We ran SevenNet-0 (machine-learned potential) on Nb₂TaO₆(100) surface (space group P4₂/mnm, no. 136) (d_slab = 9.8 Å) and found that its E_surf is 0.95 J/m2. When the (10-10) surface of RhCo (space group P-3m1) (9.0 Å film) is calculated with HSE (remark: doubtful: it includes the strain energy of another functional's geometry), the E_surf is 2.22 J/m2. We ran r²SCAN on the (110) surface of HfS (space group I41md) (17.9 Å film) and found that its E_surf is 1.71 J/m2. When the (100) surface of Cs2SnBrI3 (space group Immm) (5.8 Å film) is calculated with HISS (remark: doubtful: it includes the strain energy of another functional's geometry), the E_surf is 0.07 J/m2. When AuPdCa₂(110) surface (space group Fm3̄m, no. 225) (d_slab = 7.5 Å) is calculated with HISS+SOC (remark: doubtful: it includes the strain energy of another functional's geometry), the E_surf is 0.68 J/m2. We ran SG4 on Sn₄Ni₂Pd(001) surface (space group C2/m, no. 12) (d_slab = 5.1 Å) (remark: doubtful: it includes the strain energy of another functional's geometry) and found that its E_surf is 1.14 J/m2. We ran WC on ReB2-type RuB₂(101̄0) surface (d_slab = 10.0 Å) (remark: doubtful: it includes the strain energy of another functional's geometry) and found that its E_surf is 2.68 J/m2. When Sr₂NH(101̄0) surface (space group R3̄m, no. 166) (d_slab = 5.4 Å) is calculated with r²SCAN, the E_surf is 0.95 J/m2. We ran HSEsol+SOC on ZnRhSr(110) surface (space group Pnma, no. 62) (d_slab = 7.7 Å) (remark: doubtful: it includes the strain energy of another functional's geometry) and found that its E_surf is 0.98 J/m2. When ScSrP(100) surface (space group P4/nmm, no. 129) (d_slab = 22.9 Å) is calculated with PET-OMAD-S (machine-learned potential), the E_surf is 0.74 J/m2. When the (11-20) surface of CaPtGa (space group P-6m2) (4.3 Å film) is calculated with GGA-PBEsol, the E_surf is 1.02 J/m2. We ran GGA-PBEsol on InPd₂(100) surface (space group Pnma, no. 62) (d_slab = 5.6 Å) and found that its E_surf is 1.42 J/m2. When the (110) surface of WSb2S (space group C2/m) (9.4 Å film) is calculated with GGA-PBEsol, the E_surf is 1.03 J/m2. When Sn₆AuNi₃(112̄0) surface (space group R3̄m, no. 166) (d_slab = 6.4 Å) is calculated with GGA-PBEsol, the E_surf is 0.92 J/m2. We ran rMS-RPBEl on the (100) surface of RuCu5 (space group C2/m) (15.4 Å film) (remark: doubtful: it includes the strain energy of another functional's geometry) and found that its E_surf is 1.68 J/m2. When RbSbTe₂(112̄0) surface (space group R3m, no. 160) (d_slab = 6.7 Å) is calculated with r²SCAN (remark: doubtful: it includes the strain energy of another functional's geometry), the E_surf is 0.30 J/m2. When Al₅Ir₄Ta(101) surface (space group P4/mmm, no. 123) (d_slab = 8.7 Å) is calculated with PET-OMat-S (machine-learned potential), the E_surf is 2.37 J/m2. We ran r²SCAN on the (10-10) surface of La3RhIn3Sn2 (space group P-62m) (6.6 Å film) and found that its E_surf is 0.82 J/m2. We ran GGA-PBEsol on Ti₂YS₄I(101) surface (space group P4/mmm, no. 123) (d_slab = 12.4 Å) and found that its E_surf is 0.30 J/m2. When ordered In₀.₅Al₀.₅Se(010) surface (space group P1̄, no. 2) (d_slab = 15.1 Å) is calculated with TM (remark: doubtful: it includes the strain energy of another functional's geometry), the E_surf is 0.23 J/m2. When Ga₂In₂Ca(100) surface (space group I4/mmm, no. 139) (d_slab = 9.1 Å) is calculated with HISS (remark: doubtful: it includes the strain energy of another functional's geometry), the E_surf is 0.58 J/m2. We ran MACE-MPA-0 (machine-learned potential) on AlZn₄(0001) surface (space group R3̄m, no. 166) (d_slab = 10.9 Å) and found that its E_surf is 0.63 J/m2. We ran r²SCAN on CdMg₅S₆(010) surface (space group C2/m, no. 12) (d_slab = 16.6 Å) and found that its E_surf is 1.01 J/m2. When Hf₂MgO₅(001) surface (space group Cmcm, no. 63) (d_slab = 10.4 Å) is calculated with GGA-PBEsol, the E_surf is 1.83 J/m2.